crystal; space group; experimental value; functional; remark; ΔE_f [eV/atom]
trigonal MgYRh2Ga2; P-3m1; -; DFT (r2SCAN); -; -0.79
orthorhombic LuFeSi; Cmcm; -; hybrid DFT (HSE06); doubtful: it relaxed to a cell whose proportions differ from the given one's by over 8%; -0.48
cubic V7Ru; Im-3m; -; DFT (LDA); -; -0.16
CoRh3As4S4; R3; -; DFT (LDA); doubtful: it includes the strain energy of another functional's geometry; -0.75
orthorhombic Sc2HfNiCu2Al3; Imm2; -; DFT (PBEsol); -; -0.52
cubic PuRh3; Pm-3m; formation enthalpy = -198 kJ/mol (298 K, Knudsen effusion mass spectrometry); r2SCAN-L; doubtful; -0.12
orthorhombic MgSnPSb; I212121; -; TPSS; -; -0.22
tetragonal Y2CoIn8; P4/mmm; -; DFT (r2SCAN); -; -0.39